First-principles data

DFT-r2SCAN gives LiCa2ZnN (P4/mmm) a bulk modulus B of 49 GPa.